Calculated properties

Within r²SCAN+rVV10, CsRbGeCl4 (I4mm) is found to have an average volume per atom of 32.1 A^3/atom.
Bi2(SO4)(TeO3)2 (C2/c) was studied in r2SCAN meta-GGA, where its electron occupation of the 6s subshell per bismuth atom equals 1.8, its DOS-weighted average of E − E_VBM over occupied Bi 6s states equals -7.77 eV, its electron occupation of the 6p subshell per bismuth atom equals 1.2, its DOS-weighted average of E − E_VBM over occupied Bi 6p states equals -3.66 eV, its electron occupation of the 5s subshell per tellurium atom equals 1.4 and its DOS-weighted average of E − E_VBM over occupied Te 5s states equals -7.74 eV.
Cs3YU2Se6 (C2/m) was studied in r²SCAN+rVV10, where its VB1–VB2 splitting in the spin channel of the VBM equals 0.00 eV.
NdPtSn (Pnma) was studied in r2SCAN meta-GGA, where its Im ε_inter at ħω = 3 eV equals 10 and its Im ε_inter at ħω = 5 eV equals 9.4.
Within r²SCAN+rVV10, Ba3GaSb3 (Pnma) is found to have a hull distance of 54 meV per atom, a cohesive energy of the solid of 3.65 eV per atom, a mass per unit volume of 5.35 g/cm³ and a ΔH_f (incl. SOC) of -1.072 eV per atom. As measured, Ba3GaSb3 (orthorhombic, Pnma) has a density of 5.28 g/cm³ (calculated from X-ray cell).
CsCuS4 (P-1) was studied in HSE06 hybrid DFT, where its calculated min. direct gap equals 2.24 eV and its calculated fundamental gap including spin–orbit effects equals 2.23 eV.
ZnCo2F6 (P-31m) was studied in r²SCAN+U, where its magnitude of the Co quadrupole coupling constant equals 99.4 MHz, its maximum cobalt nuclear quadrupole resonance (NQR) frequency equals 21.3 MHz, its principal component of the electric field gradient at the fluorine site equals -8.19 ×10²¹ V/m² and its F-site field-gradient asymmetry parameter equals 0.74.
CsInSnBr4 (I4mm) was studied in r²SCAN+rVV10, where its hull distance equals 113 meV per atom, its cohesive energy of the solid equals 2.93 eV per atom, its mass per unit volume equals 4.05 g/cm³ and its ΔH_f (incl. SOC) equals -1.095 eV per atom.